Within r2SCAN meta-GGA, Na<sub>4</sub>HgF<sub>7</sub> (Cm) is found to have a magnetic moment on the mercury atom of 0.20 μ_B.